With HSE, we obtain for nitrogen vacancy (V_N) in the vicinity of the Al2O3/GaN(0001) interface (GaN (000-1) N-face against Al2O3, interface 2, 3.5 Å into GaN, site bonded to 4 Ga) (remark: one site in one model; a metastable level; this method missed its lab check) a trap energy ET − Ev in GaN band-edge reference, vertical transition +2 → +1 of 1.58 eV, an E_relax after vertical transition (+2 → +1) of 0.98 eV, a trap energy ET − Ev in GaN band-edge reference, vertical transition +1 → +2 of -0.29 eV, an E_relax after vertical transition (+1 → +2) of 0.89 eV and a configuration coordinate displacement ΔQ for the +2/+1 transition of 3.6 amu^½ Å.